Calculated properties

[r2SCAN+SOC] YCoPdSi2 (No. 119): μ_orb of Co (spins ∥ c) = 0.052 μB, m_orb(Co) for M ∥ [1 −1 0] = 0.049 μB